We ran MS2 on OsFe2NiB4 in Pm (remark: doubtful: it includes the strain energy of another functional's geometry) and found that its formation energy is -0.16 eV/atom.
We ran DFT (PBEsol) on Tl2Ga2SeS3 in Pma2 and found that its formation energy is -0.58 eV/atom.
We ran SevenNet-l3i5+D3(BJ) (machine-learned potential) on monoclinic ScAlO3 in C2/m, #12 and found that its formation energy is -3.33 eV/atom.
When tetragonal Ca3BN3 in P4/mmm, #123 is calculated with revPBE+D3(BJ) (remark: doubtful: it includes the strain energy of another functional's geometry), the formation energy is -1.20 eV/atom.
We ran SevenNet-0 (machine-learned potential) on cubic V4Fe4BiSb3 in P-43m, #215 and found that its formation energy is -0.01 eV/atom.
When tetragonal TiBrCl in P4/nmm, #129 is calculated with DFT-LDA, the formation energy is -1.22 eV/atom.
We ran MACE-MPA-0 (machine-learned potential) on orthorhombic ordered NbAl0.5Ga2.5 in Cmmm, #65 and found that its formation energy is -0.33 eV/atom.
When WMoSeTe3 in C2/m is calculated with DFT (PBEsol) (remark: doubtful: it includes the strain energy of another functional's geometry), the formation energy is -0.30 eV/atom.
We ran rev-vdW-DF2 on rhombohedral SrCaBrCl3 in R3m, #160 and found that its formation energy is -2.57 eV/atom.
When triclinic Sn4Ge4Te9S3 in P1, #1 is calculated with rVV10, the formation energy is -0.19 eV/atom.
When Au2SiP2 in Cmcm is calculated with DFT (PBE) (remark: doubtful: it includes the strain energy of another functional's geometry), the formation energy is 0.13 eV/atom.
We ran MACE-MPA-0 (machine-learned potential) on monoclinic KTl2Bi3S6 in C2/m, #12 and found that its formation energy is -0.56 eV/atom.